DFT results

HISS predicts that Si on Al's site next to interstitial H in α-Al2O3 [R-3c] (net spin 0 μB at charge +2 and 1 μB at charge +1) (remark: it has rearranged away from the named sites; one charge is never the lowest (negative U); the pair isn't bound at some charges; such values missed their lab check) has a vertical photoionization energy for electron emission from charge state +1 of 7.67 eV and a vertical emission energy for radiative hole capture at charge state +1 of 1.78 eV.